First-principles data

gaseous HfCl4 (name: hafnium tetrachloride) was studied in B2GP-PLYP-D3(BJ)//ωB97X-D3(BJ) (remark: not checked against measurements), where its ionisation energy (vertical) equals 11.83 eV, its adiabatic IP equals 11.41 eV, its electron affinity (vertical) equals 0.38 eV, its EA (adiabatic) equals 1.07 eV and its vertical detachment energy (VDE) of the anion equals 2.24 eV.
Within DFT-PBEsol, a (100) superlattice of rutile TiO2 and GeO2 (1 and 1 cation planes in turn, stress-free) (remark: not checked against measurements) is found to have a formation energy ΔEf with respect to 0.5 TiO2 + 0.5 GeO2, both in the rutile structure of 9.0 meV per formula unit.
Within DD-RSH-CAM, Sc on Zr's site in ZrO2 in Pca21 is found to have a shortest Sc–O bond length, q = +1 of 2.01 Å, an off-center displacement of Sc (charge state +1) of 0.29 Å, a shortest Sc–O bond length, q = -1 of 2.07 Å and an off-center displacement of Sc (charge state -1) of 0.03 Å.
An F atom (in C2H5F4W; bonded to W; accepting an H bond from O; one of 3 alike) of the adsorbed product of the step O-WF5* + BEt3 → O-WEtF4* + BEt2F (earlier: WF6 binds at O-H and loses F as HF) on (101) surface of α-cristobalite SiO2 with a single-silanol density of 4.9 nm⁻² (coverage 0.61 per nm²) was studied in r2SCAN ΔSCF on r2SCAN+rVV10 geometries (remark: not checked against measurements; the product may have lower forms), where its F 1s binding energy shift relative to F bonded to W in gas-phase WF6 equals -2.07 eV, its F 1s binding-energy shift excluding final-state relaxation, relative to F bound to W in gaseous WF6 equals -1.02 eV and its core-hole screening part of the F 1s CLS relative to F bonded to W in an isolated WF6 molecule equals -1.05 eV.
Within transition-state theory on optB88-vdW//r2SCAN+rVV10, trichloro(cyclopentadienyl)hafnium adsorbed on a full inhibitor layer of acetylacetone (enol) (bound by Hacac → C5H7O2* + ½ H2; 2.7 per nm²) on clean copper (111) surface (1.48 nm² cell, gas at 10 Pa) (remark: not checked against measurements; it binds more strongly between the inhibitors; rates may be too high at low temperature; the inhibitors move aside, over an unknown barrier; with estimated vibrations) is found to have a log10 θ_mol,eq (fractional, non-reactive) at 250 °C of -6.9.
tmm adsorbed on Ru/Si-terminated CsCl-type RuSi(110) (tmm: trimethylenemethane) was studied in RPBE//rev-vdW-DF2 (remark: the same calculation in rev-vdW-DF2 missed its lab check), where its reaction energy of formation from gaseous CH4 and gaseous H2 equals 4.97 eV.
Within DFT-r2SCAN, a random zinc-blende GaAs0.25P0.75 alloy is found to have a lattice parameter a of 5.506 Å, a ⟨d(As-Ga)⟩ of 2.434 Å and a ⟨d(Ga-P)⟩ of 2.368 Å.
Within LDA on r2SCAN+rVV10 geometries, the (31-40)-oriented 180° domain wall in CuBr with the wurtzite structure (an IDB* with a kink every 3½ cells, whose step moves those kinks, at -3% biaxial strain across the polar axis) (remark: not checked against measurements; the cell's two walls may interact) is found to have a domain wall energy of -36.2 mJ/m².
An O atom (bonded to 2 In, 1 Ga and 1 Zn; 3.92 Å from the defect) at an O vacancy holding one H (charge +1; as H on metal; the missing O was bonded to 1 In and 2 Zn; nearest metals Zn at 1.8 Å, In at 2.2 Å, Zn at 2.3 Å, In at 2.8 Å and Ga at 3.1 Å) in amorphous InGaZnO4 (cooled at 270 K/ps) was studied in LAK on r2SCAN geometries (remark: such values missed their lab check; a learned potential made the glass; includes a lasting rearrangement of the glass), where its ¹⁷O C_Q equals 2.30 MHz.
Within LC-ωPBE-D3(BJ)/SMD//B3LYP-D4 with no outer waters, the aqueous equilibrium [Y(HO2)(H2O)6]²⁺ + HO2⁻ ⇌ [Y(HO2)2(H2O)5]⁺ + H2O (ligand, in any protonation state: peroxide) (remark: the same calculation in ωB97M-V/SMD missed its lab check; the method's mean absolute error on like measurements is 8.8 log units) is found to have a log10 of the stability constant at 25 °C of 8.6.
the reaction HBr* + O* → OH* + Br* on Mo(110) was studied in harmonic transition-state theory on rev-vdW-DF2 (remark: this method missed its lab check on barriers), where its 200 °C forward rate constant per site at unit coverages, log10(k/s⁻¹) equals 12.1, its 300 °C forward rate constant per site at unit coverages, log10(k/s⁻¹) equals 12.1, its 400 °C forward rate constant per site at unit coverages, log10(k/s⁻¹) equals 12.1 and its log10 of the reverse rate constant in s⁻¹ at 300 °C, per site at unit coverages equals 1.1.
Pca2₁ Hf0.5Zr0.5O2 with 3.12% Mg on cation sites, compensated by vacancies on 1.56% of O sites (clamped to the polar phase's (111) plane at -3% biaxial strain, in its own lowest orientation, one quasi-random Zr16Hf15MgO63 cell) was studied in DFT-r2SCAN (remark: not checked against measurements), where its short lattice constant of the pseudocubic cell equals 5.010 Å, its intermediate pseudocubic lattice parameter equals 5.044 Å and its longest cell edge in the pseudocubic setting equals 5.188 Å.
Within transition-state theory on r2SCAN+rVV10, the reaction O-H* + PCl3 → O-PCl2* + HCl on amorphous Al2O3 surface with an OH density of 7.2 nm⁻² (1.11 nm² cell, gas at 10 Pa) (remark: this method missed its lab check on sticking probabilities; a lower path may exist; includes a surface proton's move; one patch of a glass that a learned potential made; other bonds change too; the slab has a lower form) is found to have a log10 of the net turnover frequency in s⁻¹ at 150 °C, neglecting competing reactions of -2.6, a log10 of the net turnover frequency in s⁻¹ at 250 °C, neglecting competing reactions of -2.3, a log10 of the net turnover frequency in s⁻¹ at 350 °C, neglecting competing reactions of -2.0 and a log10 of the net turnover frequency in s⁻¹ at 450 °C, neglecting competing reactions of -1.8.
Within DFT (LDA), the layered Ruddlesden-Popper perovskite Sr2ZrO4 ((001) film at +2% biaxial strain, space group P42/ncm) (remark: not checked against measurements) is found to have a strain energy relative to the unstrained cell of 58.5 meV per formula unit and an average biaxial stress (+ tensile, − compressive) of 4.4 GPa.
Within collision theory for hard spheres 5 Å across, the gas-phase insertion NbF5 + SiH2 → Nb(SiH2F)F4 (remark: not checked against measurements; no saddle was found, and the real rate may be far lower; may be far slower at low pressure) is found to have a log10 of an upper limit on the rate constant (cm³ molecule⁻¹ s⁻¹) at 100 °C in the high-pressure limit of -9.4, a log10 of an upper limit on the rate constant (cm³ molecule⁻¹ s⁻¹) at 200 °C in the high-pressure limit of -9.3, a log10 of an upper limit on the rate constant (cm³ molecule⁻¹ s⁻¹) at 300 °C in the high-pressure limit of -9.3 and a log10 of an upper limit on the rate constant (cm³ molecule⁻¹ s⁻¹) at 400 °C in the high-pressure limit of -9.2.
Within HSE06 (relaxed in HSE06), an O vacancy in amorphous In-Ga oxide (In:Ga = 2:1) (180-atom sample no. 8) (remark: a learned potential made the glass; not checked against measurements; the RPA puts such levels lower in energy) is found to have a depth of the thermodynamic transition level ε(+2/0) below the CBM, using the most stable site for each charge of -0.59 eV.